Calculated properties

TiMoReS6, neutral Mo_S defect (next to 1 Re and 2 Ti) in a sheet, 27-atom cell
functional: r2SCAN meta-GGA
height between the outermost atoms: 3.391 Å
mean outward shift of the defect site's first shell of neighbours: 0.076 Å
largest shift of a host atom: 0.228 Å

Ra2Sn (space group Fm-3m), (111) facet, 4.9 Å film
functional: r2SCAN meta-GGA
surface energy: 0.29 J/m2

HgGe2S2 (space group R-3m), (11-20) facet, 5.4 Å film
functional: SCAN+rVV10
remark: doubtful: it includes the strain energy of another functional's geometry
surface energy: 0.37 J/m2

Sr2AgSbO6 (space group I4/m)
functional: r2SCAN meta-GGA
density: 6.189 g/cm³
mean distance to the nearest neighbour: 2.116 Å
lattice constant a: 5.466 Å
lattice constant c: 8.995 Å
mean distance from Sr to its 8 nearest neighbours: 2.696 Å

Sc5Ni2Sn (space group Fmmm), Co_Ni defect, 1 in 8
functional: MS1
density of states within about 0.4 eV of the Fermi level: 1.095 states/eV per atom

RhCu8 (space group I4/mmm), (110) facet, 16.1 Å film
functional: GGA-PBEsol
density of states within about 0.2 eV of the Fermi level: 0.458 states/eV per atom

3R-silver indium oxide, Ta_Ag defect, 1 in 7
functional: GGA-PBEsol
remark: doubtful: differences from other cells or methods may come from unequal k-meshes, smearings or other settings
largest spin moment on one atom: 0.567 μB

LiNbO2 (lithium niobite) (space group P6_3/mmc)
functional: DD-RSH-CAM
calculated widest gap near the Fermi level: 2.573 eV
calculated gap between filled and empty levels: 2.573 eV

TaPtGe (space group P21/m)
functional: GGA-PBEsol
density of states within about 0.4 eV of the Fermi level: 0.370 states/eV per atom
shear modulus (Hill average): 78.62 GPa
Young's modulus (Hill average): 208.5 GPa
Poisson's ratio (Hill average): 0.326
longitudinal speed of sound in a polycrystal: 4.417 km/s
transverse speed of sound in a polycrystal: 2.245 km/s

PdCu2Sn4 (space group R-3m), (10-11) facet, 11.0 Å film
functional: r2SCAN meta-GGA
density of states within about 0.2 eV of the Fermi level: 0.387 states/eV per atom

Cu2MnSiS4 (space group Pmn21), Te substituting for S (site 2 of 3), 1 in 16
functional: PBEsol+DMFT
largest lasting moment of a d shell in the paramagnet: 4.779 μB
largest instantaneous moment of a d shell: 4.803 μB

Sr2Au4Ge3Sb (space group C222), Ca_Sr defect, 1 in 6
functional: r2SCAN meta-GGA
density of states within about 0.4 eV of the Fermi level: 0.355 states/eV per atom